Computed values

Q: What does DFT-r2SCAN give for a complex of a substitutional F impurity at the O site and a F interstitial in alpha-quartz silicon(IV) oxide [#154] (charge state 0)?
A: The Bader effective charge of an individual Si atom at a distance of 0.6 Å from the defect center is 3.24 e, the Bader effective charge of an individual O atom at a distance of 1.4 Å from the defect center is -1.61 e, the Bader effective charge of an individual O atom at a distance of 1.6 Å from the defect center is -1.60 e, the Bader effective charge of an individual O atom at a distance of 1.7 Å from the defect center is -1.61 e, the Bader effective charge of an individual Si atom at a distance of 3.3 Å from the defect center is 3.24 e and the Bader effective charge of an individual O atom at a distance of 3.4 Å from the defect center is -1.61 e.

Task: estimate the r²SCAN on r²SCAN+rVV10 geometries result for a surface Si atom (bonded to 3 Co and 2 Si, and to Sn of the adsorbate; 0.1 Å below the adsorbate-free surface's top heavy atom) beside reacted Sn(NMe2)4 (split into C6H18N3Sn (on Co and Si) and C2H6N (on Si)) on CoSi2(111) without adsorbates, its outer trilayer consisting of one Co plane between two Si planes (adsorbate coverage of 0.91 per nm²) (remark: other products may be lower).
Answer: Si Bader charge (ground state) 0.34 e and Bader charge of Si with the core hole (hole charge included) -0.57 e

Q: What does r²SCAN on r²SCAN+rVV10 geometries give for a Si atom (in ClH2Si; bonded to 2 H and Cl, and to 3 Mo of the surface) of the adsorbed product of the step SiH2Cl2 → SiH2Cl* + Cl* on clean Mo(110) (adsorbate coverage of 0.89 per nm²) (remark: the product may have lower forms)?
A: The Si Bader charge (ground state) is 1.22 e, the Bader charge of Si with the core hole (hole charge included) is 0.32 e and the number of electrons gained by the adsorbate on core-hole formation from Bader analysis, which overestimates the charge transfer is 1.10.

Task: estimate the r²SCAN on r²SCAN+rVV10 geometries result for a surface Si atom (bonded to 3 Si, and to Hf of the adsorbate; 0.2 Å below the adsorbate-free surface's top heavy atom; one of 2 alike) beside the adsorbed product of the step HfCl4 → HfCl3* + Cl* on pristine p(2×2)-reconstructed Si(100) with buckled dimers (adsorbate coverage of 0.85 per nm²) (remark: the product may have lower forms).
Answer: Si Bader charge (ground state) -0.16 e, Bader charge of Si with the core hole (hole charge included) -1.33 e and peak-to-peak variation of the initial-state silicon 2p3/2 shift among like atoms 0.20 eV

Q: What does DFT-r2SCAN give for a complex of a substitutional Cl impurity at the C site and a H interstitial in 4H-carborundum (4H polytype, 0 charge state, C site with 4 Si neighbors at 1.88–1.90 Å)?
A: The Bader effective charge of an individual Si atom at a distance of 0.5 Å from the defect center is 2.72 e, the q_Bader(C) averaged over 3 atoms 1.9 Å from the defect center is -2.72 e, the q_Bader(Si) averaged over 3 atoms 3.1 Å from the defect center is 2.74 e, the q_Bader(Si) averaged over 2 atoms 3.4 Å from the defect center is 2.71 e, the q_Bader(C) averaged over 3 atoms 3.6 Å from the defect center is -2.71 e and the q_Bader(C) averaged over 4 atoms 3.7 Å from the defect center is -2.74 e.

Task: estimate the r²SCAN on r²SCAN+rVV10 geometries result for a surface Si atom (bonded to Si and 2 Ge, and to Zr of the adsorbate; 0.1 Å above the adsorbate-free surface's top heavy atom) beside the adsorbed product of the step Si-H* + Zr(NMe2)4 → Si-Zr(NMe2)3* + HNMe2 on hydrogen-passivated Si0.5Ge0.5(100)-2×1 surface (one H on each dimer atom) (adsorbate coverage of 0.82 per nm²) (remark: one random arrangement of the alloy; the product may have lower forms).
Answer: Si Bader charge (ground state) -0.09 e and Bader charge of Si with the core hole (hole charge included) -0.97 e

Q: What does DFT-r2SCAN give for a substitutional Si impurity at the B site in titanium diboride (TiB2) [#191]?
A: The net Bader charge of silicon is 1.08 e, the magnetic moment on the Si atom is 0.0 Bohr magnetons, the V_rel is 9.2 Å^3, the closest Si-B contact is 1.90 Å and the closest Si-Ti contact is 2.44 Å.

Q: What does DFT-r2SCAN give for an extra Si atom in amorphous TiSi (relaxed from the largest voids, mean over sites) (remark: a learned potential made the glass)?
A: The q_Bader(Si) at the lowest-barrier saddle point is -0.76 e, the VB(Si) at the TS of the lowest-Ea hop is 17.1 Å^3, the local moment on the Si atom at the top of the lowest migration barrier is 0.0 Bohr magnetons and the Si nearest-neighbor distance in the transition state of the easiest hop is 2.31 Å.